4H-SiC (space group P63mc), C on Si's site next to Cl on C's site, 4H polytype, charge +3, on the Si site with 4 C at 1.88 to 1.89 Å and the C site with 4 Si at 1.88 to 1.90 Å by r²SCAN (remark: such values missed their lab check; the frozen core may make Si's shifts 10 to 20% too large) => initial-state Si 2p binding-energy shift from the perfect crystal (mean over 3 atoms 2.9 Å from the defect's centre) 1.91 eV, initial-state Si 2p binding-energy shift from the perfect crystal (mean over 4 atoms 3.1 Å from the defect's centre) 1.25 eV, initial-state Si 2p binding-energy shift from the perfect crystal (mean over 3 atoms 3.7 Å from the defect's centre) 1.11 eV
zircon-type ZrSiO4, F replacing O paired with a Zr vacancy, net charge -3 e by r²SCAN (remark: such values missed their lab check; the frozen core may make Si's shifts 10 to 20% too large) => initial-state Si 2p binding-energy shift from the perfect crystal (one atom 2.7 Å from the defect's centre) -0.08 eV, initial-state Si 2p binding-energy shift from the perfect crystal (one atom 2.9 Å from the defect's centre) -1.29 eV, initial-state Si 2p binding-energy shift from the perfect crystal (one atom 3.4 Å from the defect's centre) -1.15 eV